Calculated properties

[HSE06] Au6BiSc [P4/mmm, no. 123], on the lattice of ScPd6Bi: theoretical energy band gap = 0.00 eV
[rev-vdW-DF2] GeC [Imm2], on the lattice of SiC: theoretical energy band gap = 0.00 eV
[HSE06] ordered Zr0.5Ti0.5Se1.5Te0.5 [Cm, no. 8], -3% biaxial strain in the (100) plane: theoretical energy band gap = 0.00 eV
[WC] AlCuHg2Te4 [Pmn21, no. 31], -3% uniaxial strain along [100]: theoretical energy band gap = 0.00 eV
[mTASK] SeSn [I4/m, no. 87]: theoretical energy band gap = 2.33 eV [experiment: SeSn (Pnma): band gap 0.9 eV (indirect)]
[HSE03] InSc3Zn2 [P4/mmm, no. 123]: theoretical energy band gap = 0.00 eV
[DD-r²SCANH] C4H9NO4Se [Pc, no. 7], +1.6% biaxial strain in the (001) plane, other dimensions held: theoretical energy band gap = 7.35 eV
[HSE12s] Mg3Se2Te4Zn3 [P3m1, no. 156]: theoretical energy band gap = 2.42 eV